First-principles data

Compound & Case & Method & Remark & Result \\
\hline
amorphous InGaZnO4 of low density (4.75 g/cm³) & O atom (bonded to 2 Ga and 1 Zn; 2.88 Å from the defect) at an O vacancy holding one H (charge +1; as H on metal; the missing O was bonded to 2 In and 1 Ga; nearest metals Ga at 1.9 Å, In at 2.4 Å, In at 2.9 Å, Zn at 3.3 Å and Zn at 4.0 Å) & LAK on r2SCAN geometries & such values missed their lab check; a learned potential made the glass & quadrupole coupling C_Q of ¹⁷O 4.33 MHz \\
amorphous In-Ga-Zn oxide (In:Ga:Zn = 2:1:1) & O atom (bonded to 2 In and 1 Ga; 3.00 Å from the defect) at an O vacancy (charge 0; the missing O was bonded to 3 In and 1 Ga; nearest metals In at 1.8 Å, Ga at 1.9 Å, In at 2.6 Å, In at 3.4 Å and In at 3.6 Å) & LAK on r2SCAN geometries & such values missed their lab check; a learned potential made the glass & quadrupole coupling C_Q of ¹⁷O 3.99 MHz \\
In-Ga-Zn oxide (amorphous, 5:1:3 metal atomic ratio) & O atom (bonded to 4 In; 3.89 Å from the defect) at an O vacancy (charge 0; the missing O was bonded to 3 In and 1 Ga; nearest metals In at 2.0 Å, In at 2.1 Å, In at 2.3 Å, Ga at 2.6 Å and In at 3.5 Å) & LAK on r2SCAN geometries & such values missed their lab check; a learned potential made the glass; it may ionize in a larger cell & quadrupole coupling C_Q of ¹⁷O 2.28 MHz \\
amorphous In-Ga-Zn oxide (In:Ga:Zn = 1:3:2) & O atom (bonded to 1 In, 1 Ga and 1 Zn; 3.11 Å from the defect) at an O vacancy holding two H (charge +2; as one H on metal and a hydroxyl; the missing O was bonded to 1 In, 1 Ga and 2 Zn; nearest metals Ga at 1.7 Å, Zn at 2.1 Å, Zn at 2.3 Å, In at 2.8 Å and Ga at 3.5 Å) & r²SCAN & such values missed their lab check; a learned potential made the glass & quadrupole coupling C_Q of ¹⁷O 5.43 MHz; field-gradient asymmetry η 0.23 \\